DFT results

Formula, Space group, Theory, ΔE_f [eV/atom]
Cs2MnTiSe4, Fddd, r2SCAN+rVV10, -1.38
Nb2RuAl3, P63/mmc, r2SCAN, -0.54
LaSc5Ag4, P4/mmm, r2SCAN, -0.19
YMgPd, P-62m, r2SCAN, -0.69
Li8NpSe6, R-3, r2SCAN, -1.48
Tl2OsF6, P-3m1, r2SCAN, -1.99
CsCaInBr6, P312, r2SCAN+rVV10, -1.66
ordered La2BiSb0.5P0.5, P2/m, r2SCAN+rVV10, -1.45
Nb6WPt, I4/mmm, r2SCAN, -0.17
Ag5Au6Zn, Cmmm, r2SCAN, -0.09
C15b AuBe5, -, r2SCAN, -0.09
La2RhCuGe4, Amm2, r2SCAN, -0.81